When lithium silver oxide (LiAg<sub>3</sub>O<sub>2</sub>) [Ibam, no. 72] is calculated with MACE-MPA-0 (machine-learned potential), the formation energy is -0.66 eV/atom.